Relaxed structures from a DFT study of these cases:
- atomic Cl on the Mo(111) surface; 1.9 Cl atoms/nm²
- subsurface interstitial Cl under the Mo(111) surface; 1.9 Cl atoms/nm²
- inward diffusion of Cl at the Mo(111) surface; 1.9 Cl atoms/nm²
- outward diffusion of Cl at the Mo(111) surface; 1.9 Cl atoms/nm²
- the transition state for diffusion of Cl into the Mo(111) surface; 1.9 Cl atoms/nm²

They can include metastable forms, forms that only their symmetry keeps from distorting, and reference structures, such as a clean host or a free molecule. Many lattices were held, and may come from another functional. Learned potentials proposed many of the starting structures, and made any amorphous part.

A slab (1 Cl and 36 Mo atoms), relaxed in rev-vdW-DF2 with the first 9 atoms held:
37
Lattice="7.7127 0 0 -3.8564 6.6794 0 0 0 23.5" pbc="T T F"
Mo 2.571 0 5.5
Mo -1.286 2.227 5.5
Mo 2.571 4.453 5.5
Mo 5.142 0 6.409
Mo 1.286 2.227 6.409
Mo -2.571 4.453 6.409
Mo 0 0 7.318
Mo 3.856 2.227 7.318
Mo 0 4.453 7.318
Mo 2.57 0 8.072
Mo -1.285 2.226 8.072
Mo 2.57 4.452 8.07
Mo 1.287 2.229 9.063
Mo 5.142 4.452 9.056
Mo 1.285 6.678 9.056
Mo 3.86 2.224 9.961
Mo -0.004 4.455 9.961
Mo 3.853 6.674 9.957
Mo 6.424 2.222 10.889
Mo 2.571 4.453 10.883
Mo -1.287 6.675 10.889
Mo 5.135 0.004 11.804
Mo 1.279 2.215 11.766
Mo -2.564 4.449 11.804
Mo 0.001 0.003 12.719
Mo 3.844 2.227 12.73
Mo 0.006 4.442 12.73
Mo 2.574 4.457 13.598
Mo 6.421 2.225 13.669
Mo -1.283 6.673 13.669
Mo 5.132 0.004 14.444
Mo 1.274 2.206 14.439
Mo -2.563 4.446 14.444
Mo 3.829 2.278 15.208
Mo 0.058 4.455 15.208
Mo 3.823 6.622 15.173
Cl 1.671 2.895 16.799

A slab (1 Cl and 36 Mo atoms), relaxed in rev-vdW-DF2 with the first 9 atoms held:
37
Lattice="7.7127 0 0 -3.8564 6.6794 0 0 0 23.5" pbc="T T F"
Mo 2.571 0 5.5
Mo -1.286 2.227 5.5
Mo 2.571 4.453 5.5
Mo 5.142 0 6.409
Mo 1.286 2.227 6.409
Mo -2.571 4.453 6.409
Mo 0 0 7.318
Mo 3.856 2.227 7.318
Mo 0 4.453 7.318
Mo 2.571 0 8.078
Mo -1.285 2.227 8.075
Mo 2.571 4.453 8.078
Mo 1.289 2.226 9.057
Mo -2.573 4.456 9.057
Mo 1.284 6.677 9.057
Mo 3.846 2.227 9.974
Mo 0.005 4.462 9.974
Mo -3.851 6.671 9.973
Mo -1.285 2.227 10.808
Mo 2.571 0 10.889
Mo 2.571 4.453 10.889
Mo 1.354 2.226 11.798
Mo -2.605 4.513 11.798
Mo 1.252 6.62 11.798
Mo -0.019 0.034 12.771
Mo 3.896 2.227 12.772
Mo -0.02 4.419 12.773
Cl -1.285 2.226 13.181
Mo 2.571 0 13.671
Mo 2.571 4.453 13.671
Mo 1.371 2.227 14.477
Mo -2.613 4.527 14.479
Mo 1.243 6.606 14.477
Mo 3.806 2.226 15.301
Mo 0.026 4.496 15.302
Mo -3.831 6.636 15.301
Mo -1.286 2.226 15.514

A slab (1 Cl and 36 Mo atoms), relaxed in rev-vdW-DF2 with the first 9 atoms held:
37
Lattice="7.7127 0 0 -3.8564 6.6794 0 0 0 23.5" pbc="T T F"
Mo 2.571 0 5.5
Mo -1.286 2.227 5.5
Mo 2.571 4.453 5.5
Mo 5.142 0 6.409
Mo 1.286 2.227 6.409
Mo -2.571 4.453 6.409
Mo 0 0 7.318
Mo 3.856 2.227 7.318
Mo 0 4.453 7.318
Mo -1.286 2.23 8.078
Mo 2.573 4.453 8.089
Mo -1.286 6.676 8.078
Mo 5.138 0 9.059
Mo 1.282 2.227 9.059
Mo -2.562 4.453 9.085
Mo -0.007 0.015 9.952
Mo 3.85 2.212 9.952
Mo 0.006 4.453 9.962
Mo 6.418 2.232 10.89
Mo 2.585 4.453 10.86
Mo -1.295 6.674 10.89
Mo 5.142 0.009 11.798
Mo 1.286 2.217 11.799
Mo -2.569 4.453 11.812
Mo 3.874 2.26 12.693
Mo -0.046 4.453 12.684
Mo 3.874 6.646 12.693
Mo 2.474 4.453 13.595
Mo 2.635 0.047 13.667
Mo -1.222 2.178 13.667
Mo 5.151 0.078 14.487
Mo 1.294 2.148 14.487
Mo 3.957 2.368 15.122
Mo -3.753 6.534 15.121
Mo -0.243 4.453 15.193
Mo 2.132 4.45 15.952
Cl -2.549 4.452 16.381

A slab (1 Cl and 36 Mo atoms), relaxed in rev-vdW-DF2 with the first 9 atoms held:
37
Lattice="7.7127 0 0 -3.8564 6.6794 0 0 0 23.5" pbc="T T F"
Mo 2.571 0 5.5
Mo -1.286 2.227 5.5
Mo 2.571 4.453 5.5
Mo 5.142 0 6.409
Mo 1.286 2.227 6.409
Mo -2.571 4.453 6.409
Mo 0 0 7.318
Mo 3.856 2.227 7.318
Mo 0 4.453 7.318
Mo 2.547 4.457 8.037
Mo 2.565 0.025 8.08
Mo -1.286 2.258 8.093
Mo 1.42 6.617 8.881
Mo 1.216 2.201 9.12
Mo -2.561 4.494 9.087
Mo 3.743 2.555 9.893
Mo -0.048 4.361 10.105
Mo 3.787 6.618 10.093
Cl 4.179 0.565 10.707
Mo 6.414 2.153 11.023
Mo 2.496 4.399 11.06
Mo -1.672 6.445 11.209
Mo 1.194 2.15 12.011
Mo 5.044 4.264 12.05
Mo 1.406 6.384 12.406
Mo 3.789 2.02 12.987
Mo -0.082 4.278 12.981
Mo 3.839 6.529 13.028
Mo 6.362 2.048 13.962
Mo 2.546 4.251 14.034
Mo -1.273 6.491 14.033
Mo 1.223 2.062 14.68
Mo 5.101 4.271 14.704
Mo 1.268 6.493 14.874
Mo 3.785 2.099 15.415
Mo -0.062 4.205 15.449
Mo 3.898 6.516 15.468

A slab (1 Cl and 36 Mo atoms), relaxed in rev-vdW-DF2 with the first 9 atoms held:
37
Lattice="7.7127 0 0 -3.8564 6.6794 0 0 0 23.5" pbc="T T F"
Mo 2.571 0 5.5
Mo -1.286 2.227 5.5
Mo 2.571 4.453 5.5
Mo 5.142 0 6.409
Mo 1.286 2.227 6.409
Mo -2.571 4.453 6.409
Mo 0 0 7.318
Mo 3.856 2.227 7.318
Mo 0 4.453 7.318
Mo 2.589 0.009 8.078
Mo -1.274 2.216 8.104
Mo 2.55 4.493 8.062
Mo -2.542 4.458 9.038
Mo 1.261 2.209 9.089
Mo 1.284 6.656 9.089
Mo 3.82 2.435 9.773
Mo 0.05 4.389 10.043
Mo 3.846 6.657 10.021
Mo -1.454 6.434 10.872
Mo -1.189 2.206 11.023
Mo 2.657 4.395 11.004
Cl 3.992 1.148 11.529
Mo 1.328 2.207 11.974
Mo -2.495 4.408 11.996
Mo 1.653 6.368 12.135
Mo 0.087 4.385 12.928
Mo -3.685 6.642 12.947
Mo 3.965 2.44 13.328
Mo -1.14 2.196 13.932
Mo -1.158 6.632 13.94
Mo 2.683 4.479 14.064
Mo 5.236 0.04 14.75
Mo 1.395 2.188 14.701
Mo -2.404 4.503 14.774
Mo 0.127 0.028 15.44
Mo 0.127 4.418 15.411
Mo 3.961 2.192 15.654

A slab (1 Cl and 36 Mo atoms), relaxed in rev-vdW-DF2 with the first 9 atoms held:
37
Lattice="7.7127 0 0 -3.8564 6.6794 0 0 0 23.5" pbc="T T F"
Mo 2.571 0 5.5
Mo -1.286 2.227 5.5
Mo 2.571 4.453 5.5
Mo 5.142 0 6.409
Mo 1.286 2.227 6.409
Mo -2.571 4.453 6.409
Mo 0 0 7.318
Mo 3.856 2.227 7.318
Mo 0 4.453 7.318
Mo 2.559 4.472 8.026
Mo 2.558 0.013 8.074
Mo -1.29 2.245 8.075
Mo 1.354 6.569 8.91
Mo 1.236 2.211 9.1
Mo -2.535 4.488 9.099
Mo 3.676 2.542 9.868
Mo 0.023 4.375 10.089
Mo -3.805 6.619 10.089
Cl 4.636 0.851 10.847
Mo -1.15 2.207 11.044
Mo 2.574 4.444 11.049
Mo -1.348 6.548 11.049
Mo 1.341 2.153 11.998
Mo 5.174 4.363 11.999
Mo 1.48 6.344 12.522
Mo 3.929 2.094 13.01
Mo 0.031 4.276 12.978
Mo -3.722 6.561 12.98
Mo 6.492 2.035 13.979
Mo 2.67 4.276 14.049
Mo -1.154 6.525 13.981
Mo 1.356 2.072 14.675
Mo -2.476 4.312 14.675
Mo 1.386 6.503 14.94
Mo 3.902 2.143 15.42
Mo 0.031 4.199 15.45
Mo -3.654 6.525 15.451

A slab (1 Cl and 36 Mo atoms), relaxed in rev-vdW-DF2 with the first 9 atoms held:
37
Lattice="7.7127 0 0 -3.8564 6.6794 0 0 0 23.5" pbc="T T F"
Mo 2.571 0 5.5
Mo -1.286 2.227 5.5
Mo 2.571 4.453 5.5
Mo 5.142 0 6.409
Mo 1.286 2.227 6.409
Mo -2.571 4.453 6.409
Mo 0 0 7.318
Mo 3.856 2.227 7.318
Mo 0 4.453 7.318
Mo -1.28 2.23 8.073
Mo 2.572 4.459 8.074
Mo -1.288 6.674 8.075
Mo 5.142 0.005 9.069
Mo 1.29 2.229 9.069
Mo 5.135 4.442 9.063
Mo 3.862 2.237 9.931
Mo 7.692 0.011 9.963
Mo 0.019 4.441 9.963
Mo -1.332 6.598 10.795
Mo -1.253 2.249 10.893
Mo 2.574 4.492 10.893
Mo 5.128 0.047 11.815
Mo 1.333 2.239 11.815
Mo -2.569 4.457 11.798
Cl 3.658 1.884 12.645
Mo 7.707 0.003 12.726
Mo 0.004 4.45 12.726
Mo -1.288 6.675 13.604
Mo -1.265 2.22 13.702
Mo 2.554 4.468 13.702
Mo 1.18 2.265 14.525
Mo 5.129 4.431 14.468
Mo 1.371 6.608 14.525
Mo 3.817 2.158 15.005
Mo -0.06 4.501 15.271
Mo -3.785 6.652 15.271
Mo 2.578 0.013 16.036
